Calculated properties

GaAlIn₂S₆ [#146], Pb_In (site 1 of 2), 1 in 6 by GGA-PBE (remark: doubtful: it includes the strain energy of another functional's geometry) -> energy of substitution 1.2 eV
In4Br3Cl, sheet by rSCAN -> CBM depth below vacuum 2.6 eV
ThCr2Si2-type Rh₂BaAs₂ [#139], (1 0 1) slab, 7.7 Å film by PET-OMAD-S (machine-learned potential) -> γ_surf 0.9 J m⁻²
wurtzite ZnS [P63mc], (11-20) surface, 7.6 Å film by PBEsol+D3(BJ) -> IP 6.2 eV; vs experiment: ZnS (phase not stated): ionisation energy = 7.5 eV (photothreshold)
GeC₃O₈ [#5] by r2SCANh -> computed widest gap in the density of states around E_F 6.014 eV, computed E_LUMO − E_HOMO 6.014 eV
Mo₄Se₇Te [#156], V_Se⁰ (site 5 of 7), 36-atom cell by DFT-LDA -> total magnetic moment per cell 0.000 Bohr magnetons, maximum local spin moment 0.000 Bohr magnetons
Hf₃SSe₅ [#146], nanosheet, 1 layer by rSCAN -> CBM depth below vacuum 5.0 eV
VMgSbO₆ [#8] by GGA-PBEsol -> average nearest-neighbor distance around V (CN = 5) 1.861 Å, average nearest-neighbor distance around Sb (CN = 5) 1.954 Å
Pt3Se4S2 [R3], neutral S-on-Se antisite (site 1 of 2), 36-atom cell, from the pure elements by r2SCAN+rVV10 (remark: doubtful: it includes the strain energy of another functional's geometry) -> defect formation energy -0.1 eV
BAlAsSb [P3m1] by GGA-PBEsol -> enthalpy of formation 0.4 eV per atom
SnSSe [#10], nanosheet, 3 layers by PBEsol+D3 -> IP 6.0 eV
GaMnGe [#129], (1 0 0) slab, 3.9 Å film by r2SCAN meta-GGA (remark: doubtful: it includes the strain energy of another functional's geometry) -> γ_surf 1.0 J m⁻²
InSb, (110) film, about 11 Å thick by GGA-PBEsol -> CBM depth below vacuum 4.0 eV
GaAl₃Sb₃As [#160] by GGA-PBEsol -> bulk modulus B_0 57 GPa
MoTiN₂ [#164], (10-10) slab, 7.4 Å film by GGA-PBEsol -> work function φ 4.3 eV
β-Si3N4 [P63/m] by HSE06@PBE -> computed band gap E_g 5.7 eV; vs experiment: Si3N4 (amorphous): band gap = 5.0 eV (approximate value)
Al₅GaAs₆ [#12], (1 0 0) slab, 6.7 Å film by SevenNet-0 (machine-learned potential) -> γ_surf 0.3 J m⁻²
PdPtSi [#189] by PET-OMAD-S (machine-learned potential) -> atomic volume 14 Å³/atom
orthorhombic BaF₂ [#62], (0 1 0) slab, 6.2 Å film by GGA-PBE -> CBM depth below vacuum 1.1 eV
β-Zn₂BaP₂ by GGA-PBEsol (remark: doubtful) -> density of states N(E) averaged over approximately E_F ± 0.2 eV 0.047 states/eV per atom
HgZnSSe [P3m1], (11-20) surface, 4.0 Å film by GGA-PBEsol -> IP 5.8 eV
Mo₂ZrN₃ [#36] by MACE-MPA-0 (machine-learned potential) -> enthalpy of formation -0.7 eV per atom
InSb3Se3Te3, sheet by revPBE -> computed band gap E_g 0.5 eV
nickeline (NiAs) [#194], V_As⁰, 32-atom cell by r2SCAN meta-GGA -> density of states N(E) averaged over approximately E_F ± 0.4 eV 0.562 states/eV per atom